{"compound": "low-density amorphous structure of InGaZnO4 at 5.53 grams per cubic centimetre", "system": "H atom (neighbours Zn at 1.73 Å (which has 4 O), Zn at 1.76 Å (3 O); nearest O at 2.38 and 2.59 Å) at interstitial H (charge 0; as H on metal; nearest metals Zn at 1.7 Å, Zn at 1.8 Å, Ga at 2.6 Å, Ga at 3.3 Å and Zn at 3.3 Å)", "method": "DFT (r2SCAN)", "remark": "a learned potential made the glass; this form is never the stable one in HSE06", "A_iso(¹H) [MHz]": 603, "smallest-magnitude eigenvalue of the ¹H hyperfine matrix [MHz]": 601, "¹H hyperfine coupling tensor principal component (intermediate in magnitude) [MHz]": 603, "¹H hyperfine interaction along the principal axis of strongest coupling [MHz]": 604}